{"compound": "WNi", "space_group": "P4/mmm", "system": "(110) surface, 11.3 Å film", "method": "LDA", "remark": "doubtful: it includes the strain energy of another functional's geometry", "surface formation energy [J/m²]": 3.19}
{"compound": "Al2InGaTe3Se", "space_group": "Immm", "system": "(010) surface, 8.8 Å film", "method": "PET-OMat-S (machine-learned potential)", "surface formation energy [J/m²]": 0.17}
{"compound": "pyrite-type palladium diantimonide", "system": "(111) slab, 7.5 Å slab", "method": "PBEsol", "surface formation energy [J/m²]": 1.03}
{"compound": "strontium copper phosphide Sr2Cu6P5", "space_group": "I4/mmm", "system": "(101) slab, 8.1 Å slab", "method": "r²SCAN+D4+SOC", "remark": "doubtful: it includes the strain energy of another functional's geometry", "surface formation energy [J/m²]": 1.09}
{"compound": "rubidium palladium platinum carbide Rb4PdPtC4", "space_group": "C2/m", "system": "(010) slab, 10.7 Å slab", "method": "PBE", "remark": "doubtful: it includes the strain energy of another functional's geometry", "surface formation energy [J/m²]": 0.45}
{"compound": "hcp Fe", "space_group": "P63/mmc", "system": "(10-11) surface, 5.6 Å film", "method": "MEAM (force field)", "surface formation energy [J/m²]": 2.28, "experimental value": "Fe (phase not stated): mean surface energy = 1.95 J/m² (crystal-vapour)"}
{"compound": "galena (PbS)", "space_group": "Fm-3m", "system": "(110) surface, 8.5 Å film", "method": "LDA (VWN)", "remark": "doubtful: it includes the strain energy of another functional's geometry", "surface formation energy [J/m²]": 0.45}
{"compound": "TaNbC", "space_group": "P3m1", "system": "(11-20) surface, 7.8 Å film", "method": "LDA", "remark": "doubtful: it includes the strain energy of another functional's geometry", "surface formation energy [J/m²]": 3.80}
{"compound": "indium aluminum arsenide In2AlAs3", "space_group": "I-4m2", "system": "(100) slab, 4.3 Å slab", "method": "PBE", "surface formation energy [J/m²]": 0.42}
{"compound": "hafnium cobalt nickel silicide Hf2CoNi3Si4", "space_group": "Cm", "system": "(010) slab, 3.7 Å slab", "method": "r²SCAN", "remark": "doubtful: it includes the strain energy of another functional's geometry", "surface formation energy [J/m²]": 2.25}
{"compound": "Heusler Ni2MnSn", "space_group": "Fm-3m", "system": "(110) surface, 8.6 Å film", "method": "CHGNet 0.3.0 (machine-learned potential)", "surface formation energy [J/m²]": 0.67}
{"compound": "VPt3", "space_group": "Pm-3m", "system": "(111) surface, 4.5 Å film", "method": "MEAM (force field)", "surface formation energy [J/m²]": 1.88}
{"compound": "barium silver titanium selenide BaAg2TiSe4", "space_group": "I222", "system": "(001) slab, 8.4 Å slab", "method": "PBEsol", "surface formation energy [J/m²]": 0.25}
{"compound": "W3GeSi5", "space_group": "Fmm2", "system": "(010) surface, 20.7 Å film", "method": "PBEsol", "remark": "doubtful: it includes the strain energy of another functional's geometry", "surface formation energy [J/m²]": 2.67}
{"compound": "Ni (nickel)", "system": "(001) slab, 8.7 Å slab", "method": "MACE-MPA-0 (machine-learned potential)", "surface formation energy [J/m²]": 3.28, "experimental value": "Ni (Fm-3m): mean surface energy = 1.81 J/m² (at the melting point)"}
{"compound": "Hg4ZnTe5", "space_group": "R3m", "system": "(11-20) surface, 6.8 Å film", "method": "LDA", "remark": "doubtful: it includes the strain energy of another functional's geometry", "surface formation energy [J/m²]": 0.28}
{"compound": "Mo", "space_group": "Im-3m", "system": "(110) surface, 8.9 Å film", "method": "PBE", "surface formation energy [J/m²]": 2.86, "experimental value": "Mo (bcc, Im-3m): mean surface energy = 2.2 J/m²"}
{"compound": "α-quartz germanium dioxide", "space_group": "P3221", "system": "(0001) slab, 9.6 Å slab", "method": "SevenNet-0 (machine-learned potential)", "surface formation energy [J/m²]": 0.52}
{"compound": "MoB4", "space_group": "Immm", "system": "(110) surface, 10.1 Å film", "method": "PET-OMAD-S (machine-learned potential)", "surface formation energy [J/m²]": 2.28}
{"compound": "intermetallic CaAg", "space_group": "Cmcm", "system": "(100) slab, 6.1 Å slab", "method": "LDA", "remark": "doubtful: it includes the strain energy of another functional's geometry", "surface formation energy [J/m²]": 1.01}
{"compound": "hafnium platinum silicide HfPtSi", "space_group": "Pnma", "system": "(010) slab, 7.7 Å slab", "method": "PBEsol", "surface formation energy [J/m²]": 2.57}
{"compound": "hafnium molybdenum nitride HfMoN2", "space_group": "P-6m2", "system": "(11-20) slab, 5.9 Å slab", "method": "MACE-MPA-0 (machine-learned potential)", "surface formation energy [J/m²]": 1.48}
{"compound": "InScN2", "space_group": "P3m1", "system": "(11-20) surface, 7.1 Å film", "method": "PET-OMAD-S (machine-learned potential)", "surface formation energy [J/m²]": 1.51}
{"compound": "ordered CdSe0.5Te0.5", "space_group": "P3m1", "system": "(11-20) slab, 6.8 Å slab", "method": "MS2", "remark": "doubtful: it includes the strain energy of another functional's geometry", "surface formation energy [J/m²]": 0.26}